Simulation summary

Ba on Rb's site in Rb2Na3ReO6 [C2/m] was studied in r2SCAN with HSE06 band edges (remark: further charges may be stable), where its number of unpaired electrons per defect of charge +1 equals 0.00 and its number of unpaired electrons per defect of charge 0 equals 1. The (100) surface of Lu2Cr2C3 [C2/m] (ending in Lu over Cr and, on the other side, ending in C over Lu) was studied in DFT (r2SCAN), where its γ_avg equals 2.31 J/m2 and its average tensile surface stress (τ_11 + τ_22)/2 equals 0.0 N/m. Within r2SCAN+rVV10, the (1 1 0) facet of Ba5CrN5 [C2/m] (outermost layer N, subsurface Ba and Ba, from the bulk band edges) is found to have an ionisation energy of 2.30 eV. B on Be's site next to a vacancy of O in wurtzite BeO [P63mc] was studied in PBE0 (remark: B_Be–v_O can rearrange into a lower defect), where its pairing energy (B_Be^• + v_O^•• -> (B_Be-v_O)^•••, > 0 is attractive) equals -1.23 eV, its pairing energy (B_Be^• + v_O^× -> (B_Be-v_O)^•, > 0 is attractive) equals 0.11 eV and its pairing energy (B_Be′ + v_O^× -> (B_Be-v_O)′, > 0 is attractive) equals 1.41 eV. Within r2SCAN with HSE06 band edges, a missing hafnium atom (v_Hf) in MgHf2O5 [Cmcm] is found to have a number of unpaired electrons per defect of charge -4 of 0.00. Within r2SCAN with HSE06 band edges, F on O's site in CsPbAsO4 [P21/m] (site 2e at 0.91 0.25 0.69, in the growth that favours it most) is found to have a formation energy at the VBM for charge state +1 of -1.42 eV, a formation energy at the VBM for charge state 0 of 1.57 eV and a formation energy at the VBM for charge state -1 of 3.57 eV. Within r2SCAN+rVV10, the (10-11) surface of Ge2Te3 [P-31m] (ending in Te over Ge) is found to have a displacement of surface tellurium atoms away from the middle of the slab of 0.00 angstrom. Within r2SCAN+rVV10 with HSE06 band edges, Te vacancy in Cu3TaTe4 [P-43m] is found to have a zero-phonon line for electron capture in charge state +1 of 1.23 eV, a lattice relaxation energy for electron capture by the +1 charge state of 0.45 eV, an average vibrational quantum for electron capture by a centre of charge +1 of 7 meV, a lower bound on the HR factor for electron capture at charge +1 of 63.5, a classical activation energy for non-radiative electron capture by a centre of charge +1 of 0.34 eV and an E_em (radiative e⁻ capture, initial charge +1) of 0.78 eV.